Formula & Symmetry & Case & Method & Remark & Result \\
\hline
Si & - & O interstitial defect neighboring a Se substitutional, in its lowest form at each charge & DFT-HSE06 & - & ΔE^f (q = 0, hydrostatic, ΔV/V$_{0}$ = -1.5%) 137 meV; ΔE^f (q = 0, hydrostatic, ΔV/V$_{0}$ = +1.5%) -138 meV; strain-induced change in formation energy of the defect in charge state 0, most favourable orientation, (001) biaxial strain of -2% 90 meV; strain-induced change in formation energy of the defect in charge state 0, most favourable orientation, (001) biaxial strain of +2% -323 meV; change in defect formation energy at -1% strain under uniaxial stress along [110] for charge state 0, most favorable orientation 6 meV; change in defect formation energy at +1% strain under uniaxial stress along [110] for charge state 0, most favorable orientation -119 meV \\
HfZrO4 & Pc & Ga on Hf's site next to interstitial H, an ordered alloy, in its lowest form at each charge & DFT-HSE06 & not checked against measurements & change in defect formation energy at -1.5% volumetric strain under hydrostatic deformation, charge state -2, Fermi level at the VBM 62 meV; change in defect formation energy at +1.5% volumetric strain under hydrostatic deformation, charge state -2, Fermi level at the VBM -63 meV; formation enthalpy change of the defect in charge state -2 with -2% equibiaxial strain in the (001) plane, Fermi energy at the valence-band edge 20 meV; formation enthalpy change of the defect in charge state -2 with +2% equibiaxial strain in the (001) plane, Fermi energy at the valence-band edge -146 meV; strain-induced shift in formation energy for charge state q = -2 with E$_{F}$ at the valence band maximum, uniaxial stress along [100], ε = -1% -38 meV; strain-induced shift in formation energy for charge state q = -2 with E$_{F}$ at the valence band maximum, uniaxial stress along [100], ε = +1% 22 meV \\
corundum (Al$_{2}$O$_{3}$) & - & substitutional Hf impurity at the Al site neighboring a substitutional C impurity at the O site, in its lowest form at each charge & DFT-HSE06 & the supercell may bias an open shell's anisotropy; not checked against measurements & ΔE^f (q = 0, hydrostatic, ΔV/V$_{0}$ = -1.5%) 376 meV; ΔE^f (q = 0, hydrostatic, ΔV/V$_{0}$ = +1.5%) -366 meV; ΔE$_{form}$ (-2% biaxial strain, (001) plane, q = 0) 850 meV; ΔE$_{form}$ (+2% biaxial strain, (001) plane, q = 0) -808 meV; change in defect formation energy at -1% strain under uniaxial stress along [100] for charge state 0, most favorable orientation 144 meV; change in defect formation energy at +1% strain under uniaxial stress along [100] for charge state 0, most favorable orientation -147 meV \\
zinc-blende GaAs & F-43m & Si on As's site next to Si on Ga's site, in its lowest form at each charge & DFT-HSE06 & - & ΔE^f (q = 0, hydrostatic, ΔV/V$_{0}$ = -1.5%) -36 meV; ΔE^f (q = 0, hydrostatic, ΔV/V$_{0}$ = +1.5%) 35 meV; strain-induced change in formation energy of the defect in charge state 0, most favourable orientation, (001) biaxial strain of -2% -55 meV; strain-induced change in formation energy of the defect in charge state 0, most favourable orientation, (001) biaxial strain of +2% 55 meV; change in defect formation energy at -1% strain under uniaxial stress along [110] for charge state 0, most favorable orientation -14 meV; change in defect formation energy at +1% strain under uniaxial stress along [110] for charge state 0, most favorable orientation 13 meV \\